TaNb2V2 (Cm) | PET-MAD-S 1.6 (machine-learned potential) | bulk elastic modulus 143 GPa
BaZnOS (P63mc) | DFT (r2SCAN) (remark: without LO-TO splitting) | top zone-centre optical mode 607 1/cm
HfSc3Ta4Ga4 (I4mm) | hybrid DFT (HSE06) | calculated electronic band gap 0.00 eV
TiFeNiAl (F-43m), +4.5% (001) biaxial strain | WC | electronic density of states near the Fermi level (within about 0.2 eV) 0.711 states/eV per atom | mean magnitude of the group velocity on the Fermi surface 2.750 10⁵ m/s | spin polarization around the Fermi energy 4.03 % | maximum site-projected spin moment 0.489 μB
V2CPb (P63/mmc) | DFT (r2SCAN) | electronic density of states near the Fermi level (within about 0.2 eV) 0.550 states/eV per atom
HfZr2C2 (C2/m) | vdW-DF3-opt1 | electronic density of states near the Fermi level (within about 0.4 eV) 0.446 states/eV per atom
Rh2NiAl3 (P4/mmm) | optB88-vdW | electronic density of states near the Fermi level (within about 0.2 eV) 0.432 states/eV per atom
TaNi6Sn (P4/mmm), +2% (110) biaxial strain | PET-OMat-S (machine-learned potential) | strain energy 10.21 meV/atom | direction-averaged in-plane stress σip (positive for tension) 6.257 GPa